Computed values

At the DFT-PBEsol level, ScHfCoZn [P4mm, no. 99] (ferromagnetic (110) sheets with alternating magnetization) shows a N(E) within ~0.4 eV of EF of 0.778 states/eV per atom and a ΔE vs. the FM-initialized calculation of -2.04 meV per Co atom.